{"compound": "triclinic thallium copper ruthenium chloride (TlCu2RuCl8)", "space_group": "P-1", "method": "r2SCAN+U+rVV10", "magnitude of m_s(Cu) with SOC [μB]": 0.30, "magnitude of m_s(Ru) with SOC [μB]": 1.23}
{"compound": "tetragonal Na2NpGeO6", "space_group": "P42/m", "method": "r2SCAN+U", "magnitude of m_s(Np) with SOC [μB]": 0.77, "total spin moment (SOC included) [μB per formula unit]": 0.93}
{"compound": "Eu2TaN3", "space_group": "Cmc21", "method": "DFT (r2SCAN)", "magnitude of m_s(Eu) with SOC [μB]": 6.57, "total spin moment (SOC included) [μB per formula unit]": 13.95}
{"compound": "monoclinic Cr5Te4Se4", "space_group": "C2/m", "method": "DFT (r2SCAN)", "magnitude of m_s(Te) with SOC [μB]": 0.21, "magnitude of m_s(Se) with SOC [μB]": 0.16, "total spin moment (SOC included) [μB per formula unit]": 14.44}
{"compound": "monoclinic CaPu2B10O19", "space_group": "C2", "method": "DFT (r2SCAN)", "magnitude of m_s(Pu) with SOC [μB]": 4.17, "total spin moment (SOC included) [μB per formula unit]": 9.69}
{"compound": "trigonal francium sodium manganese chloride (Fr3NaMn2Cl8)", "space_group": "P-3m1", "method": "r2SCAN+U+rVV10", "magnitude of m_s(Mn) with SOC [μB]": 4.28}
{"compound": "trigonal indium plutonium bromide (InPu2Br6)", "space_group": "P-31m", "method": "r2SCAN+U", "magnitude of m_s(Pu) with SOC [μB]": 5.04, "total spin moment (SOC included) [μB per formula unit]": 10.72}
{"compound": "triclinic silver lead aluminum fluoride (Ag2PbAlF8)", "space_group": "P-1", "method": "DFT (r2SCAN)", "magnitude of m_s(Ag) with SOC [μB]": 0.31, "total spin moment (SOC included) [μB per formula unit]": 0.98}